zincblende gallium monophosphide, complex formed by a zinc substitutional on gallium and a zinc substitutional on gallium, charge -1, spin 1/2, about C2v symmetry, nucleus: P with 2 Ga at 2.32 Å and 2 Zn at 2.39 Å, with the most spin / r2SCAN on HSE06 geometries (remark: probably depends on the cell's size; the isotropic part lacks core polarization) / isotropic ³¹P hyperfine coupling constant: 64.7 MHz / axial hyperfine parameter b of phosphorus-31 (with A∥ = a + 2b): 70.3 MHz